Crystal	Case	Theory	Remark	Hirshfeld spin moment of Na [Bohr magnetons]	Total spin magnetic moment [Bohr magnetons]
Na single atom on pristine 1H-phase MoS2 monolayer, free-standing	at its adsorption site	r2SCAN+rVV10	the spin state depends on the k-mesh	0.00	1
isolated Na atom on a suspended pristine 1T-SnS2 monolayer	at its adsorption site	r2SCAN+rVV10	the spin state depends on the k-mesh	0.01	1